Simulation summary

With TPSS, we obtain for Nb₆PdRh intermetallic [Pm-3] (remark: doubtful: it includes the strain energy of another functional's geometry) a mixing energy relative to Nb₃Rh and Nb₃Pd in the Pm-3n structure of -0.029 meV per atom.